Calculated properties

W(110), with half a layer of O in threefold hollows (2×1), surface W atom (bonded to O and 10 W, and to O of the adsorbate; 1.0 Å below the adsorbate-free surface's top heavy atom; one of 2 alike) beside the adsorbed product of the step MoO2Cl2 → MoO2Cl* + Cl*, coverage 0.88 per nm² by r2SCAN+rVV10 (remark: the product may have lower forms) → bonded W–O distance 2.12 Å, min. W-W bond distance 2.64 Å, maximum W–W bond length 3.31 Å, d(W–O_ads) 2.04 Å
clean Mo(110), W atom (bonded to O and 4 Cl, and to 4 Mo of the surface) of intact adsorbed WOCl4, surface coverage 0.89 nm⁻² by r2SCAN+rVV10 (remark: partly dissociated, with a bond stretched by over 18%; at best metastable, as a reacted form is lower) → bonded W–O distance 2.10 Å, smallest bonded W–Cl distance 2.35 Å, longest W–Cl bond length 2.56 Å, shortest W–Mo bond length to the surface 2.52 Å, d_max(W–Mo_surf) 2.93 Å, height along the surface normal, measured from the adsorbate-free slab's topmost heavy atom 2.0 Å